First-principles data

compound  case  functional  remark  result
one Sb atom on unsupported monolayer h-BN with a hole formed by removing one N and its three neighbours, its 6 rim atoms replaced with O  at its adsorption site  r2SCAN+rVV10  -  Bader charge of Sb 0.04 e; Hirshfeld moment of Sb 2.82 μB; net spin moment 3 μB; shortest Sb-O distance 3.65 Å; shortest Sb-B distance 3.90 Å
β-Si$_{3}$N$_{4}$(0001) with NH$_{2}$ and NH coverages of 6.0 and 6.0 nm⁻²  etch step (*N)2(*NH)Si(OH) + HF(g) → (*N)2SiF(OH)···*NH2 (HF adding across the Si-N back bond (to *NH)), 1.50 nm² supercell  transition-state theory on HSE06-D3(BJ)//r2SCAN+rVV10 with a CCSD(T) cluster correction  r2SCAN+rVV10 missed its lab check on barriers; a higher saddle may lie on the way  log10 of the rate of crossing the barrier in s⁻¹ (from the gas at 1 Torr, per free site, 25 °C) -12.9; log10 of the rate of crossing the barrier in s⁻¹ (from the gas at 1 Torr, per free site, 250 °C) -6.3; log10 of the rate of crossing the barrier in s⁻¹ (from the gas at 1 Torr, per free site, 600 °C) -2.8; log10 of the rate constant of crossing the barrier in s⁻¹ (from the adsorbed state, 25 °C) -12.9; log10 of the rate constant of crossing the barrier in s⁻¹ (from the adsorbed state, 250 °C) -2.2; log10 of the rate constant of crossing the barrier in s⁻¹ (from the adsorbed state, 600 °C) 3.5